Relaxed structures from a DFT study of interstitial H in amorphous In-Si oxide (In:Si = 5:1)

They can include metastable forms and reference structures, such as a clean host or a free molecule. Learned potentials proposed many of the starting structures, and made any amorphous part.

A periodic cell (HIn50O95Si10, charge -1), relaxed in r2SCAN:
156
Lattice="12.7055 0 0 0 12.7055 0 0 0 12.7055" pbc="T T T"
O 1.268 6.55 0.138
O 10.721 11.973 0.064
In 8.615 2.97 0.218
O 3.236 4.086 0.242
O 7.882 7.712 0.342
In 4.324 9.105 0.256
O 6.653 2.435 0.402
O 4.853 12.62 0.443
O 4.643 6.943 0.451
In 5.294 3.969 0.564
O 12.57 9.242 0.576
O 0.194 3.609 0.665
Si 11.794 0.117 0.945
O 10.504 5.636 0.897
In 11.976 7.134 0.905
O 2.95 10.348 1.439
O 0.276 11.774 1.378
In 1.761 4.798 1.469
O 6.866 5.095 1.524
In 2.947 12.559 1.506
O 8.055 0.341 1.735
In 6.5 7.095 1.755
O 10.066 10.191 1.864
In 6.132 1.162 2.008
O 9.584 3.17 2.023
O 5.169 8.755 2.211
O 11.242 0.8 2.336
In 11.379 4.225 2.333
O 0.192 5.823 2.403
O 5.07 3.073 2.501
In 12.11 10.186 2.58
O 1.863 1.236 2.725
O 11.308 8.081 2.814
O 4.423 0.396 3.002
In 9.271 1.431 3.175
In 3.178 9.182 3.176
O 2.772 4.42 3.294
In 6.774 4.22 3.415
O 7.614 7.968 3.399
In 9.428 9.018 3.442
O 1.139 9.195 3.486
In 3.383 2.416 3.565
O 7.279 2.244 3.764
In 0.074 1.122 3.896
O 12.538 3.219 3.861
In 6.174 9.51 3.906
In 12.686 7.12 4.052
O 5.671 5.818 4.214
O 7.775 10.678 4.192
O 12.413 11.631 4.176
O 4.375 10.399 4.402
O 8.47 5.274 4.524
H 9.147 3.555 4.645
O 9.2 0.033 4.747
O 11.24 5.502 4.658
In 3.503 5.792 4.662
O 3.565 7.837 4.698
O 9.751 2.83 4.865
O 10.332 9.983 5.013
In 4.375 12.411 5.037
O 6.496 0.071 5.222
O 1.388 6.066 5.237
Si 7.882 11.918 5.212
In 7.186 6.934 5.292
In 1.004 10.371 5.324
O 4.324 1.887 5.422
Si 9.808 5.741 5.38
O 2.368 12.075 5.404
O 9.51 7.346 5.596
O 12.537 8.449 5.667
O 11.633 1.094 5.836
In 0.257 4.247 5.766
O 6.162 8.677 5.846
In 10.907 11.853 5.767
In 6.519 2.154 5.857
O 1.564 2.584 6.185
In 4.213 9.148 6.336
O 3.743 4.906 6.559
In 10.749 8.833 6.708
O 9.771 4.997 6.845
O 8.168 11.602 6.818
In 10.044 2.79 6.94
O 2.229 9.427 6.865
O 0.377 11.691 7.006
In 0.997 7.351 7.056
O 4.524 11.313 7.064
O 8.318 1.529 7.171
In 3.36 2.622 7.251
In 0.345 1.229 7.435
O 7.286 6.61 7.358
In 6.381 4.491 7.457
O 0.096 5.532 7.529
In 2.497 11.641 7.518
O 10.635 10.791 7.632
O 11.979 3.054 7.669
Si 8.116 0.117 7.954
O 5.348 2.542 7.959
Si 3.558 5.529 8.077
O 2.738 6.933 8.164
O 12.572 8.739 8.265
O 2.393 0.921 8.384
O 6.594 0.031 8.518
In 9.105 6.327 8.528
O 9.8 8.331 8.499
O 4.565 8.996 8.548
O 5.072 5.814 8.598
O 2.963 4.191 8.816
In 5.583 10.908 8.822
In 6.243 7.618 8.895
In 12.427 10.936 8.868
O 7.843 4.662 8.961
O 9.169 12.528 9.15
O 9.76 2.946 9.167
O 12.228 0.37 9.266
In 12.187 4.492 9.265
O 7.194 9.666 9.318
In 9.307 10.342 9.311
O 1.847 10.878 9.426
In 2.605 8.848 9.499
In 5.827 1.512 9.814
O 10.789 5.965 9.775
In 11.555 7.943 9.915
Si 8.473 3.584 9.966
In 10.688 1.323 10.226
O 8.066 7.174 10.294
O 7.45 2.475 10.392
O 0.951 7.694 10.435
O 11.243 10.087 10.397
O 4.57 11.912 10.45
In 2.576 0.513 10.506
O 4.092 1.981 10.727
O 1.081 5.021 10.665
O 11.833 3.068 10.877
In 3.022 3.787 10.881
O 5.457 7.743 10.9
O 3.19 6.431 10.962
O 1.569 2.299 11.311
Si 1.565 6.444 11.258
O 8.887 4.347 11.382
O 5.295 4.982 11.407
In 7.335 8.891 11.421
O 6.834 12.619 11.397
O 8.775 10.432 11.538
Si 4.712 6.464 11.586
O 2.853 9.246 11.558
O 9.523 1.43 11.898
O 10.73 7.815 11.916
Si 5.481 11.889 11.85
In 9.215 6.33 12.017
Si 0.166 2.633 12.061
O 5.838 10.305 12.211
O 2.163 12.266 12.253
In 10.593 9.866 12.509
In 8.597 12.391 12.518
O 12.344 1.195 12.593
In 1.408 10.384 12.562

A periodic cell (HIn50O95Si10, charge -1), relaxed in HSE06:
156
Lattice="12.7055 0 0 0 12.7055 0 0 0 12.7055" pbc="T T T"
O 1.264 6.538 0.134
O 10.72 11.97 0.069
In 8.645 2.922 0.213
O 3.249 4.106 0.256
O 7.907 7.735 0.326
In 4.33 9.149 0.266
O 4.663 7.015 0.429
O 4.877 12.613 0.439
O 6.678 2.501 0.47
In 5.305 4.01 0.596
O 12.586 9.247 0.554
O 0.205 3.613 0.652
Si 11.795 0.109 0.946
O 10.521 5.648 0.891
In 11.989 7.137 0.899
O 0.278 11.768 1.359
In 1.765 4.803 1.474
O 2.96 10.361 1.453
In 2.991 12.564 1.497
O 6.781 5.17 1.616
O 8.083 0.396 1.719
In 6.526 7.171 1.724
O 10.091 10.16 1.836
In 6.16 1.194 2.03
O 9.633 3.148 2.001
O 5.188 8.786 2.215
O 11.253 0.78 2.344
In 11.406 4.216 2.294
O 0.193 5.821 2.397
O 5.07 3.083 2.516
In 12.136 10.161 2.55
O 1.894 1.212 2.74
O 11.32 8.077 2.803
O 4.454 0.403 2.993
In 9.281 1.459 3.199
In 3.191 9.184 3.184
O 2.781 4.427 3.296
O 7.62 7.981 3.409
In 9.438 9.021 3.411
In 6.744 4.243 3.465
O 1.159 9.167 3.477
In 3.394 2.423 3.556
O 7.287 2.277 3.777
O 12.545 3.218 3.834
In 0.089 1.105 3.869
In 6.179 9.514 3.926
In 12.678 7.116 4.047
O 12.416 11.556 4.148
O 7.734 10.735 4.152
O 5.668 5.749 4.402
O 4.381 10.4 4.404
O 8.476 5.274 4.541
O 9.191 0.046 4.747
H 9.161 3.56 4.683
O 11.244 5.509 4.695
In 3.495 5.786 4.69
O 3.607 7.823 4.67
O 9.752 2.832 4.919
O 10.264 9.97 5.014
In 4.364 12.413 5.027
O 6.48 0.102 5.233
O 1.378 6.074 5.221
Si 7.862 11.943 5.2
In 7.2 6.944 5.317
In 1.008 10.351 5.313
O 4.29 1.887 5.418
Si 9.806 5.747 5.394
O 2.376 12.051 5.402
O 9.5 7.344 5.607
O 11.722 1.025 5.744
In 0.261 4.239 5.725
O 12.518 8.436 5.66
In 10.908 11.829 5.715
O 6.158 8.677 5.849
In 6.488 2.164 5.874
O 1.525 2.593 6.248
In 4.208 9.151 6.323
O 3.651 4.878 6.574
In 10.736 8.831 6.695
O 2.226 9.399 6.813
O 8.14 11.603 6.798
O 9.753 5.025 6.869
In 9.954 2.863 7.006
In 0.977 7.325 7.048
O 0.392 11.667 7.001
O 4.513 11.301 7.071
O 8.297 1.524 7.179
In 3.333 2.618 7.264
In 0.31 1.208 7.419
O 7.294 6.628 7.382
In 6.381 4.495 7.463
O 0.138 5.464 7.504
In 2.489 11.624 7.512
O 10.64 10.787 7.595
O 11.893 2.993 7.706
Si 8.102 0.104 7.941
O 5.318 2.526 7.948
Si 3.529 5.516 8.083
O 2.706 6.918 8.178
O 12.554 8.698 8.246
O 2.379 0.892 8.399
O 6.591 0.021 8.529
O 5.059 5.821 8.544
O 9.799 8.341 8.492
O 4.55 8.993 8.539
In 9.097 6.344 8.556
In 5.575 10.901 8.816
In 12.425 10.913 8.838
O 2.984 4.182 8.857
In 6.221 7.629 8.869
O 7.831 4.679 8.98
O 9.16 12.502 9.123
O 12.197 0.345 9.238
O 9.68 2.927 9.207
In 12.21 4.482 9.247
O 7.187 9.661 9.305
In 9.314 10.338 9.288
O 1.836 10.818 9.391
In 2.612 8.828 9.518
O 10.82 5.962 9.731
In 5.816 1.517 9.783
In 11.558 7.938 9.906
Si 8.422 3.604 10.01
In 10.69 1.331 10.191
O 8.108 7.179 10.32
O 0.953 7.691 10.439
O 11.242 10.077 10.368
O 4.596 11.913 10.449
In 2.594 0.527 10.512
O 7.352 2.55 10.453
O 4.097 1.979 10.723
O 1.094 5.02 10.66
O 11.851 3.055 10.856
In 3.031 3.779 10.909
O 5.484 7.732 10.862
O 3.194 6.456 10.969
O 1.578 2.295 11.329
Si 1.568 6.442 11.256
O 8.877 4.354 11.417
O 5.29 5.008 11.44
In 7.351 8.892 11.396
O 6.858 12.62 11.414
O 8.79 10.426 11.525
Si 4.716 6.492 11.583
O 2.861 9.261 11.57
O 9.509 1.408 11.845
Si 5.505 11.891 11.847
O 10.756 7.812 11.909
In 9.235 6.341 12.027
Si 0.168 2.628 12.056
O 5.852 10.302 12.198
O 2.187 12.269 12.25
In 10.61 9.866 12.482
In 8.612 12.379 12.52
O 12.332 1.205 12.606
In 1.428 10.396 12.572

A periodic cell (In50O95Si10), relaxed in r2SCAN:
155
Lattice="12.7055 0 0 0 12.7055 0 0 0 12.7055" pbc="T T T"
O 6.532 2.306 0.047
O 10.832 11.932 0.137
In 8.765 12.202 0.101
O 3.325 4.078 0.183
O 1.464 6.467 0.181
O 4.87 6.808 0.237
In 8.629 2.759 0.347
In 4.195 8.885 0.29
O 8.025 7.667 0.385
In 5.339 3.986 0.512
O 4.875 12.408 0.542
O 0.294 3.578 0.602
O 12.607 9.278 0.644
O 10.615 5.617 0.935
In 12.119 7.115 0.907
Si 11.859 0.151 1.015
In 1.775 4.729 1.479
O 6.867 5.035 1.504
O 2.916 10.262 1.451
O 0.356 11.823 1.451
In 2.846 12.497 1.551
In 6.571 7.074 1.68
O 8.118 0.675 1.764
O 9.929 10.189 1.807
In 6.073 1.066 1.88
O 9.479 3.266 2.119
O 5.033 8.528 2.236
O 11.255 0.862 2.359
O 5.206 2.962 2.381
O 0.261 5.869 2.427
In 11.305 4.337 2.526
In 12.016 10.218 2.605
O 1.866 1.287 2.7
O 11.274 8.111 2.765
O 4.387 0.387 2.957
O 2.905 4.408 3.21
In 3.082 9.125 3.204
In 6.84 4.238 3.435
O 7.513 7.895 3.416
In 9.355 8.917 3.381
In 9.274 1.686 3.519
In 3.458 2.407 3.48
O 1.047 9.176 3.546
O 12.62 3.29 3.831
In 0.101 1.179 3.906
In 6.098 9.388 3.921
O 7.23 2.346 4.07
In 12.621 7.192 4.067
O 12.394 11.644 4.154
O 7.692 10.578 4.305
O 5.602 5.652 4.385
O 4.341 10.37 4.352
O 11.153 5.52 4.5
O 8.321 5.309 4.581
In 3.442 5.792 4.651
O 3.507 7.828 4.746
O 9.108 0.006 4.82
O 10.323 10.027 4.845
O 9.87 3.064 4.94
In 4.335 12.388 4.969
O 6.425 0.015 5.17
O 1.302 6.104 5.204
Si 9.743 5.693 5.308
In 0.948 10.412 5.333
Si 7.798 11.861 5.273
O 2.333 12.107 5.325
O 4.297 1.864 5.354
In 7.073 6.837 5.421
O 9.505 7.355 5.392
In 10.89 11.883 5.718
O 11.689 1.082 5.772
In 0.222 4.26 5.764
O 12.44 8.467 5.798
O 6.051 8.615 5.913
In 6.444 2.011 5.951
O 1.521 2.612 6.163
In 4.143 9.223 6.33
O 3.444 4.914 6.537
In 10.52 8.851 6.532
O 9.829 5.128 6.843
O 2.203 9.543 6.819
In 9.97 2.893 6.933
O 7.974 11.642 6.922
In 0.981 7.359 7.049
O 4.546 11.424 7.036
O 0.388 11.745 7.009
In 3.36 2.699 7.134
O 8.205 1.57 7.195
In 0.322 1.275 7.425
O 7.561 6.997 7.419
O 5.454 2.906 7.517
In 2.508 11.76 7.452
O 0.172 5.517 7.561
O 10.635 10.768 7.55
O 11.932 3.073 7.674
Si 8.029 0.185 8.049
Si 3.557 5.612 7.998
O 2.711 6.981 8.163
O 2.429 1.042 8.314
O 5.104 6.016 8.339
O 10.065 8.351 8.485
O 0.36 8.864 8.542
O 4.472 9.157 8.546
In 9.199 6.406 8.562
In 6.19 7.882 8.598
O 6.585 0.174 8.817
In 5.589 11.017 8.816
In 12.451 10.986 8.847
O 3.356 4.222 8.893
In 5.91 4.204 9.041
O 7.948 4.79 9.023
O 9.195 12.545 9.124
O 9.719 2.879 9.195
O 12.213 0.384 9.251
In 12.232 4.47 9.274
O 7.227 9.727 9.315
In 9.357 10.355 9.313
In 2.411 8.938 9.442
O 1.942 11.139 9.448
O 10.885 5.942 9.821
In 11.685 7.941 9.929
O 7.159 2.749 10.009
Si 8.525 3.627 9.988
In 10.682 1.274 10.258
In 2.642 0.386 10.43
O 8.43 7.21 10.421
O 11.292 10.105 10.385
O 4.195 1.903 10.566
O 0.969 7.591 10.591
O 4.694 11.776 10.622
O 1.223 4.93 10.655
O 5.67 7.624 10.654
In 6.115 1.231 10.771
O 11.853 3.035 10.858
In 2.996 3.629 10.883
O 3.296 6.439 10.887
O 5.393 4.894 11.112
O 1.581 2.161 11.259
Si 1.694 6.355 11.285
Si 4.853 6.423 11.35
In 7.435 8.768 11.4
O 8.862 4.188 11.492
O 2.852 9.273 11.509
O 8.841 10.367 11.567
O 6.935 12.284 11.744
O 9.265 1.278 11.759
O 10.918 7.766 11.947
Si 0.203 2.593 12.031
In 9.392 6.253 12.042
Si 5.507 11.55 12.035
O 2.204 12.263 12.266
O 5.84 9.992 12.359
In 10.649 9.783 12.498
O 12.286 1.195 12.571
In 1.416 10.395 12.561
